With GGA-PBEsol, we obtain for Si4S7O in P1 (on the lattice of Ge4S7O) (remark: doubtful: the result may have an error that comes from the set-up or the analysis) an average distance from the Si site to its first coordination shell of 2.049 Å.